Computed values

Task: estimate the r2SCAN+rVV10 result for the reaction MoO2Cl2 → MoO2Cl* + Cl* at a full inhibitor layer of aniline (bound by aniline → C6H6N* + ½ H2; 3.5 per nm²) on W(110)-(2×1)-O (0.5 ML, threefold hollow sites) (1.70 nm² supercell) (remark: not checked against measurements; the top may be a constrained point on the way into the layer).
Answer: E_TS − E(separated reactants) 0.11 eV and ΔE_TS, inhibited minus uninhibited surface, each at its best site 2.37 eV

Task: estimate the rev-vdW-DF2//r2SCAN+rVV10 result for the reaction [C6H6N]* + ZrCl4 → Cl* + [C6H6N]ZrCl3 at a full inhibitor layer of aniline (bound by aniline → C6H6N* + ½ H2; 4.5 per nm²) on clean (100) surface of TiN (1.78 nm² supercell) (remark: not checked against measurements; from a constrained structure, not a true saddle; the constraint may raise the top).
Answer: E_TS − E(separated reactants) 1.32 eV and activation barrier from the adsorbed state 1.60 eV

Q: What does HSE06-D3(BJ)//r2SCAN+rVV10 give for the reaction O-H* + Ru(tmm)(CO)3 → O-Ru(CO)3(tmm·H)* (Ru(tmm)(CO)3 = tricarbonyl(trimethylenemethane)ruthenium) at a full inhibitor layer of benzoic acid (bound by PhCOOH + OH* → C7H5O2* + H2O; 3.4 per nm²), less one molecule per cell, on a-SiO2 (4.1 OH/nm²) (1.45 nm² supercell) (remark: not checked against measurements; one patch of a glass that a learned potential made; the slab has a lower form)?
A: The E_TS − E(separated reactants) is 1.29 eV, the activation barrier from the adsorbed state is 2.16 eV, the ΔE_TS, inhibited minus uninhibited surface, each at its best site is 1.17 eV and the reaction energy with the products still adsorbed, referenced to the separated reactants is 0.70 eV.

Q: What does rev-vdW-DF2//r2SCAN+rVV10 give for the reaction O-H* + Hf(MeCp)2Me(OMe) → O-Hf(MeCp)2(OMe)* + CH4 (Hf(MeCp)2Me(OMe) = methoxo(methyl)bis(methylcyclopentadienyl)hafnium) at a full inhibitor layer of ethanol (bound by EtOH + OH* → C2H5O* + H2O; 5.9 per nm²), less one molecule per cell, on a-HfO2 (6.7 OH/nm²) (1.19 nm² supercell) (remark: not checked against measurements; a spectator ligand has slipped on or left its metal; one patch of a glass that a learned potential made)?
A: The E_TS − E(separated reactants) is 1.79 eV, the activation barrier from the adsorbed state is 2.60 eV, the ΔE_TS, inhibited minus uninhibited surface, each at its best site is 2.19 eV, the reaction energy with the products still adsorbed, referenced to the separated reactants is 0.02 eV and the ΔE_r for non-interacting reactants going to non-interacting products is -0.13 eV.

Task: estimate the r2SCAN+rVV10 result for the reaction Ru(EtCp)2 → Ru(EtCp)* + EtCp* (Ru(EtCp)2 = bis(ethylcyclopentadienyl)ruthenium) at a full inhibitor layer of 1-hexene (bound by BuCHCH2 → C6H11* + ½ H2; 2.7 per nm²), less one molecule per cell, on Cu (111), bare (1.48 nm² supercell) (remark: not checked against measurements; from a constrained structure, not a true saddle; the inhibitors move aside, over an unknown barrier).
Answer: E_TS − E(separated reactants) 0.72 eV and activation barrier from the adsorbed state 1.97 eV

Task: estimate the r2SCAN+rVV10 result for the reaction [C6H13S]* + MoO2Cl2 → Cl* + [C6H13S]MoO2Cl* at a full inhibitor layer of hexanethiol (bound by HexSH → C6H13S* + ½ H2; 5.9 per nm²) on Mo (110), bare (1.54 nm² supercell) (remark: not checked against measurements; other bonds change too; the top may be a constrained point on the way into the layer).
Answer: E_TS − E(separated reactants) 1.50 eV

Task: estimate the rev-vdW-DF2//r2SCAN+rVV10 result for the reaction Ru(tmm)(CO)3 → Ru(tmm)(CO)2* + CO* (Ru(tmm)(CO)3 = tricarbonyl(trimethylenemethane)ruthenium) at a full inhibitor layer of butanethiol (bound by BuSH → C4H9S* + H*; 4.4 per nm²), less one molecule per cell, on pristine NiSi(010) in the Pnma setting, where b is the smallest lattice parameter (1.13 nm² supercell) (remark: not checked against measurements; the reference layer relaxed to a lower form; the slab has a lower form).
Answer: E_TS − E(separated reactants) 2.20 eV, activation barrier from the adsorbed state 2.40 eV, ΔE_TS, inhibited minus uninhibited surface, each at its best site 3.35 eV and reaction energy with the products still adsorbed, referenced to the separated reactants 0.71 eV

Task: estimate the HSE06-D3(BJ)//r2SCAN+rVV10 result for the reaction Ru(tmm)(CO)3 → C7H5O3Ru* + H* (by C-H scission, and then H2O leaves to the gas; Ru(tmm)(CO)3 = tricarbonyl(trimethylenemethane)ruthenium) at a full inhibitor layer of ethanol (bound by EtOH + OH* → C2H5O* + H2O; 5.7 per nm²), less one molecule per cell, on w-CoO(0001) with a bridging OH density of 5.7 × 10¹⁴ cm⁻² (Co native oxide model) (1.40 nm² supercell) (remark: not checked against measurements; from a constrained structure, not a true saddle; the inhibitors move aside, over an unknown barrier).
Answer: E_TS − E(separated reactants) 2.00 eV, activation barrier from the adsorbed state 2.42 eV and ΔE_TS, inhibited minus uninhibited surface, each at its best site 1.74 eV

Q: What does optB88-vdW//r2SCAN+rVV10 give for the reaction O-H* + HfCp(NMe2)3 → O-Hf(NMe2)3* + CpH (with further changes of bonds; HfCp(NMe2)3 = (cyclopentadienyl)tris(dimethylamido)hafnium) on hydroxylated rutile SnO2(110) with terminal and bridging OH at 4.7 and 4.7 per nm² respectively (1.29 nm² supercell) (remark: r2SCAN+rVV10 missed its lab check on barriers; a higher saddle may lie on the way; a lower path may exist; sensitive to the slab's thickness)?
A: The E_TS − E(separated reactants) is -0.17 eV.

Task: estimate the optB88-vdW//r2SCAN+rVV10 result for the reaction [C2H3O2]* + MoCp2H2 → H* + [C2H3O2]MoH(C5H5)2 (MoCp2H2 = bis(cyclopentadienyl)dihydridomolybdenum) at a full inhibitor layer of acetic acid (bound by AcOH + NH2* → C2H3O2* + NH3; 4.3 per nm²), less one molecule per cell, on amorphous Si3N4 with 4.3 NH2 and 4.3 NH per 100 Å² of surface (1.16 nm² supercell) (remark: not checked against measurements; a higher saddle may lie on the way; an unconfirmed saddle; its edge-sharing tetrahedra may be unusually reactive; one patch of a glass that a learned potential made; the slab has a lower form).
Answer: E_TS − E(separated reactants) 2.00 eV and activation barrier from the adsorbed state 3.05 eV

Q: What does optB88-vdW//r2SCAN+rVV10 give for the reaction [C12H28NSi]* + Ru(EtCp)2 → EtCp* + [C12H28NSi]Ru(EtCp)* (Ru(EtCp)2 = bis(ethylcyclopentadienyl)ruthenium) at a full inhibitor layer of (dimethylamino)dimethyl(octyl)silane (bound by SiMe2(nOct)(NMe2) → SiC12H28N* + ½ H2; 1.9 per nm²) on Ru (0001), bare (1.57 nm² supercell) (remark: not checked against measurements; from a constrained structure, not a true saddle)?
A: The E_TS − E(separated reactants) is 3.24 eV and the activation barrier from the adsorbed state is 4.60 eV.

Q: What does rev-vdW-DF2//r2SCAN+rVV10 give for the reaction [C6H5N]H* + Ru(EtCp)2 → [C6H5N]Ru(EtCp)* + EtCpH (Ru(EtCp)2 = bis(ethylcyclopentadienyl)ruthenium) at a full inhibitor layer of aniline (bound by aniline → C6H6N* + ½ H2; 3.0 per nm²) on Rh (111), bare (0.99 nm² supercell) (remark: not checked against measurements; its electronic state is in doubt; r2SCAN+rVV10's magnetism here may be an artefact)?
A: The E_TS − E(separated reactants) is 1.49 eV, the reaction energy with the products still adsorbed, referenced to the separated reactants is 1.30 eV and the ΔE_r for non-interacting reactants going to non-interacting products is 1.86 eV.

Q: What does HSE06-D3(BJ)//r2SCAN+rVV10 give for the reaction Ge-H* + MoOCl4 → Ge-(MoOCl4·H)* on Ge(100)-(2×1), with one H on each dimer atom (1.28 nm² cell) (remark: r2SCAN+rVV10 missed its lab check on barriers; a higher saddle may lie on the way)?
A: The E_TS − E(separated reactants) is -0.08 eV.

Q: What does optB88-vdW//r2SCAN+rVV10 give for the reaction O-H* + MoO2(acac)2 → O-MoO2(acac)* + Hacac (MoO2(acac)2 = bis(acetylacetonato)dioxomolybdenum) at a full inhibitor layer of bis(dimethylamino)dimethylsilane (bound by SiMe2(NMe2)2 + H* → SiC4H12N* + C2H7N; 1.8 per nm²) on a-Al2O3 (7.2 OH/nm²) (1.11 nm² supercell) (remark: not checked against measurements; a higher saddle may lie on the way; an unconfirmed saddle; one patch of a glass that a learned potential made; the slab has a lower form)?
A: The E_TS − E(separated reactants) is -0.23 eV.

Task: estimate the rev-vdW-DF2//r2SCAN+rVV10 result for the reaction HfCl4 → HfCl3* + Cl* at a full inhibitor layer of butanethiol (bound by BuSH → C4H9S* + H*; 3.6 per nm²) on CoSi2(111) (bare, Si-Co-Si termination) (1.10 nm² supercell) (remark: not checked against measurements; an unconfirmed saddle).
Answer: E_TS − E(separated reactants) 0.15 eV, activation barrier from the adsorbed state 0.52 eV and ΔE_TS, inhibited minus uninhibited surface, each at its best site 0.95 eV

Q: What does rev-vdW-DF2//r2SCAN+rVV10 give for the reaction Ru(tmm)(CO)3 → RuC7H6O3* (in which the surface's O-H bond parts; Ru(tmm)(CO)3 = tricarbonyl(trimethylenemethane)ruthenium) at a full inhibitor layer of (dimethylamino)trimethylsilane (bound by SiMe3(NMe2) + H* → SiC3H9* + C2H7N; 2.8 per nm²), less one molecule per cell, on hydroxylated (0001) surface of wurtzite ZnO with 5.6 bridging OH groups per nm² (1.44 nm² supercell) (remark: not checked against measurements; the polar slab has an unscreened field)?
A: The E_TS − E(separated reactants) is 0.10 eV and the activation barrier from the adsorbed state is 0.77 eV.

Task: estimate the r2SCAN+rVV10 result for the reaction MoCl5 → MoCl4* + Cl* at a full inhibitor layer of butanethiol (bound by BuSH → C4H9S* + ½ H2; 5.4 per nm²) on Pt (111), bare (1.67 nm² supercell) (remark: not checked against measurements; an unconfirmed saddle; includes a rearrangement of the surface; the inhibitors move aside, over an unknown barrier).
Answer: E_TS − E(separated reactants) 0.60 eV and ΔE_TS, inhibited minus uninhibited surface, each at its best site 3.71 eV

Q: What does r2SCAN+rVV10 give for the reaction [C6H5N]H* + HfCl4 → [C6H5N]HfCl3* + HCl at a full inhibitor layer of aniline (bound by aniline → C6H6N* + ½ H2; 3.4 per nm²) on bare WC(0001), W termination (0.88 nm² supercell) (remark: not checked against measurements; from a constrained structure, not a true saddle; the layer has a lower form; the products lie above the transition state)?
A: The E_TS − E(separated reactants) is 0.32 eV.

Q: What does optB88-vdW//r2SCAN+rVV10 give for the reaction O-H* + MoCl5 → O-MoCl4* + HCl at a full inhibitor layer of (dimethylamino)trimethylsilane (bound by SiMe3(NMe2) + H* → SiC3H9* + C2H7N; 3.3 per nm²), less one molecule per cell, on Si0.5Ge0.5(100) surface with each dimer's Si bearing OH and its Ge bearing H, on alternate sides of the dimer row (1.22 nm² supercell) (remark: not checked against measurements; an electron may have moved between the precursor and the surface; one random arrangement of the alloy)?
A: The E_TS − E(separated reactants) is -0.33 eV, the activation barrier from the adsorbed state is 0.98 eV and the ΔE_TS, inhibited minus uninhibited surface, each at its best site is 0.68 eV.